{"compound": "NiPd", "space_group": "P4/mmm", "method": "r²SCAN", "net spin moment [μB/atom]": 0.5}